Crystal  Symmetry  Method  Result
Ir9In5B4  No. 189  r2SCAN  interband ε2 (3 eV) 14; interband ε2 (5 eV) 8.5
Ag12ZnAl3  No. 123  r2SCAN  interband ε2 (0.5 eV) 87; interband ε2 (0.75 eV) 29; interband ε2 (1 eV) 10; interband ε2 (1.25 eV) 5.7; interband ε2 (1.5 eV) 5.1; interband ε2 (2 eV) 9.4
TiNi12Si3  P4/mmm  r2SCAN  interband ε2 (0.5 eV) 34; interband ε2 (0.75 eV) 53; interband ε2 (1 eV) 54; interband ε2 (1.25 eV) 58; interband ε2 (1.5 eV) 58; interband ε2 (2 eV) 32
Ti2Cr  No. 139  r2SCAN  interband ε2 (3 eV) 17; interband ε2 (5 eV) 7.5